{"formula": "germanium(II) selenide", "case": "two-dimensional structure, +1.5% in-plane biaxial strain", "xc": "LDA", "energy difference ΔE with respect to the unstrained lattice [meV per atom]": 3.802, "average in-plane stress σ2D (+ tensile, − compressive) [N/m]": 1.043}
{"formula": "tetragonal TiCoCuAl", "sg": "P4mm, #99", "case": "ε_[100] = +0.5%, uniaxial", "xc": "PET-OMAD-S (machine-learned potential)", "energy difference ΔE with respect to the unstrained lattice [meV per atom]": 0.101, "uniaxial stress (+ tensile, − compressive) [GPa]": 0.515}
{"formula": "orthorhombic Pd₂Au₂In₃Sn", "sg": "Amm2, #38", "case": "ε_[001] = +2.4%, uniaxial", "xc": "MACE-MPA-0 (machine-learned potential)", "energy difference ΔE with respect to the unstrained lattice [meV per atom]": 2.019, "uniaxial stress (+ tensile, − compressive) [GPa]": 1.290}
{"formula": "monoclinic Bi₂Sb₄SeTe₈", "sg": "Cm, #8", "case": "biaxially strained by +1.5% in the (100) plane", "xc": "SevenNet-l3i5+D3(BJ) (machine-learned potential)", "energy difference ΔE with respect to the unstrained lattice [meV per atom]": 1.719, "average in-plane stress (tensile positive) [GPa]": 0.566}
{"formula": "tetragonal ordered In₀.₅Ga₀.₅N", "sg": "P4̄m2, #115", "case": "strained +5.4% in shear between [110] and [001]", "xc": "RPBE", "energy difference ΔE with respect to the unstrained lattice [meV per atom]": 12.68, "σ_shear [GPa]": 5.346}
{"formula": "hexagonal cadmium(II) telluride", "case": "biaxially strained by -1% in the (0001) plane", "xc": "PBEsol", "energy difference ΔE with respect to the unstrained lattice [meV per atom]": 1.818, "average in-plane stress (tensile positive) [GPa]": -0.751}
{"formula": "trigonal Te", "sg": "P3121", "case": "+1.5% biaxial strain in the (0001) plane", "xc": "PBE+D3(BJ)", "energy difference ΔE with respect to the unstrained lattice [meV per atom]": 1.871, "average in-plane stress (tensile positive) [GPa]": 0.611}
{"formula": "trigonal ordered Cd₀.₅Zn₀.₅O", "sg": "P3m1, #156", "case": "ε_[0001] = -3%, uniaxial", "xc": "SevenNet-l3i5 (machine-learned potential)", "energy difference ΔE with respect to the unstrained lattice [meV per atom]": 4.107, "uniaxial stress (+ tensile, − compressive) [GPa]": -2.799}
{"formula": "Co3NiSi8", "sg": "C2/m", "case": "+2% uniaxial strain along [100]", "xc": "PET-OMat-S (machine-learned potential)", "energy difference ΔE with respect to the unstrained lattice [meV per atom]": 2.547, "uniaxial stress (+ tensile, − compressive) [GPa]": 3.039}
{"formula": "tetragonal Ba₃In₂O₆", "sg": "I4/mmm, #139", "case": "ε = +2.4% along [001], all other strain components zero", "xc": "PBEsol", "energy difference ΔE with respect to the unstrained lattice [meV per atom]": 4.146, "uniaxial stress (+ tensile, − compressive) [GPa]": 3.528}
{"formula": "tetragonal Si₂CGe", "sg": "I4̄2d, #122", "case": "biaxially strained by +0.75% in the (100) plane", "xc": "PET-OMat-S (machine-learned potential)", "energy difference ΔE with respect to the unstrained lattice [meV per atom]": 1.242, "average in-plane stress (tensile positive) [GPa]": 1.763}
{"formula": "rhombohedral ordered Sn₀.₇₅Ge₀.₂₅Te₀.₇₅Se₀.₂₅", "sg": "R3m, #160", "case": "biaxially strained by -3% in the (0001) plane", "xc": "r2SCAN", "energy difference ΔE with respect to the unstrained lattice [meV per atom]": 7.388, "average in-plane stress (tensile positive) [GPa]": -1.076}
{"formula": "monoclinic HfPtS₄", "sg": "P2/m, #10", "case": "biaxially strained by -0.8% in the (001) plane", "xc": "PBE+D3(BJ)", "energy difference ΔE with respect to the unstrained lattice [meV per atom]": 0.892, "average in-plane stress (tensile positive) [GPa]": -0.913}
{"formula": "tetragonal Ag₂Cu₂Al", "sg": "I4mm, #107", "case": "biaxially strained by -1.6% in the (001) plane", "xc": "SevenNet-0 (machine-learned potential)", "energy difference ΔE with respect to the unstrained lattice [meV per atom]": 0.740, "average in-plane stress (tensile positive) [GPa]": -0.487}
{"formula": "hexagonal ordered Sn₀.₅Si₀.₅C", "sg": "P6₃mc, #186", "case": "ε_[0001] = -0.5%, uniaxial", "xc": "SCAN", "remark": "doubtful: it includes the strain energy of another functional's geometry", "energy difference ΔE with respect to the unstrained lattice [meV per atom]": -0.743}
{"formula": "hexagonal La₃In", "sg": "P6₃/mmc, #194", "case": "biaxially strained by -2.4% in the (101̄0) plane", "xc": "PET-OMat-S (machine-learned potential)", "energy difference ΔE with respect to the unstrained lattice [meV per atom]": 6.235, "average in-plane stress (tensile positive) [GPa]": -1.393}
{"formula": "15R-carborundum", "sg": "R3m, #160", "case": "biaxially strained by -1.5% in the (0001) plane", "xc": "PET-OMat-S (machine-learned potential)", "energy difference ΔE with respect to the unstrained lattice [meV per atom]": 8.862, "average in-plane stress (tensile positive) [GPa]": -9.280}
{"formula": "tetragonal NaSr₂LaTi₄O₁₂", "sg": "P4̄2m, #111", "case": "biaxially strained by -1.6% in the (001) plane", "xc": "PET-OMat-S (machine-learned potential)", "energy difference ΔE with respect to the unstrained lattice [meV per atom]": 5.782, "average in-plane stress (tensile positive) [GPa]": -4.918}
{"formula": "rhombohedral ordered Sc₀.₅In₀.₅N", "sg": "R3̄m, #166", "case": "under biaxial strain of +2% in the (101̄0) plane, other dimensions fixed", "xc": "PBEsol", "energy difference ΔE with respect to the unstrained lattice [meV per atom]": 13.37, "average in-plane stress (tensile positive) [GPa]": 8.526}
{"formula": "rhombohedral bismuth iron oxide", "sg": "R3c, #161", "case": "biaxially strained by +2% in the (101̄0) plane", "xc": "SevenNet-l3i5 (machine-learned potential)", "energy difference ΔE with respect to the unstrained lattice [meV per atom]": 4.142, "average in-plane stress (tensile positive) [GPa]": 2.489}
{"formula": "cubic Ni₇Au", "sg": "Fm3̄m, #225", "case": "strained +1.5% in shear between [110] and [001]", "xc": "EAM (force field)", "energy difference ΔE with respect to the unstrained lattice [meV per atom]": 0.822, "σ_shear [GPa]": 1.508}
{"formula": "trigonal BaSrHgAs₂", "sg": "P3m1, #156", "case": "ε_[11̄00] = +3%, uniaxial", "xc": "PBEsol", "energy difference ΔE with respect to the unstrained lattice [meV per atom]": 3.440, "uniaxial stress (+ tensile, − compressive) [GPa]": 1.274}
{"formula": "cubic wolfram", "sg": "Im3̄m, #229", "case": "biaxially strained by -1% in the (110) plane", "xc": "GFN1-xTB (tight binding)", "energy difference ΔE with respect to the unstrained lattice [meV per atom]": 6.110, "average in-plane stress (tensile positive) [GPa]": -5.923}
{"formula": "orthorhombic ordered Hf₀.₂₅Zr₀.₅Ti₀.₂₅N", "sg": "Pmm2, #25", "case": "ε_[100] = -1%, uniaxial", "xc": "PET-OMat-S (machine-learned potential)", "energy difference ΔE with respect to the unstrained lattice [meV per atom]": 1.375, "uniaxial stress (+ tensile, − compressive) [GPa]": -3.974}
{"formula": "RhSi", "sg": "P21/c", "case": "-1.5% biaxial strain in the (100) plane", "xc": "PET-OMAD-S (machine-learned potential)", "energy difference ΔE with respect to the unstrained lattice [meV per atom]": 7.298, "average in-plane stress (tensile positive) [GPa]": -6.076}
{"formula": "cubic ordered Cd₀.₅Zn₀.₅In₂O₄", "sg": "F4̄3m, #216", "case": "ε_[001] = +0.75%, uniaxial", "xc": "PBEsol", "energy difference ΔE with respect to the unstrained lattice [meV per atom]": 0.247, "uniaxial stress (+ tensile, − compressive) [GPa]": 0.765}
{"formula": "α-lithium aluminium oxide", "sg": "R3̄m, #166", "case": "ε = -1.5% along [0001], all other strain components zero", "xc": "RPBE", "energy difference ΔE with respect to the unstrained lattice [meV per atom]": 1.480, "uniaxial stress (+ tensile, − compressive) [GPa]": -3.749}
{"formula": "monoclinic PdAg₃Au₂Sn₂", "sg": "Pm, #6", "case": "biaxially strained by +0.5% in the (010) plane", "xc": "PET-OMat-S (machine-learned potential)", "energy difference ΔE with respect to the unstrained lattice [meV per atom]": 0.300, "average in-plane stress (tensile positive) [GPa]": 0.505}
{"formula": "orthorhombic Fe₃Ni₄Hg", "sg": "Pmmm, #47", "case": "biaxially strained by -0.8% in the (001) plane", "xc": "PET-OMat-S (machine-learned potential)", "energy difference ΔE with respect to the unstrained lattice [meV per atom]": 0.871, "average in-plane stress (tensile positive) [GPa]": -1.426}
{"formula": "tetragonal SrHfO3", "sg": "I4/mcm", "case": "+3% biaxial strain in the (001) plane", "xc": "PBE", "remark": "doubtful", "energy difference ΔE with respect to the unstrained lattice [meV per atom]": 21.35}
{"formula": "orthorhombic Ba₃Ti₂ZrO₉", "sg": "Cmmm, #65", "case": "biaxially strained by -2.4% in the (001) plane", "xc": "rigid-ion Morse (force field)", "energy difference ΔE with respect to the unstrained lattice [meV per atom]": 15.97, "average in-plane stress (tensile positive) [GPa]": -8.304}
{"formula": "rhombohedral ordered GaAs₀.₆Sb₀.₄", "sg": "R3m, #160", "case": "biaxially strained by +1.2% in the (112̄0) plane", "xc": "r2SCAN", "energy difference ΔE with respect to the unstrained lattice [meV per atom]": 2.890, "average in-plane stress (tensile positive) [GPa]": 1.587}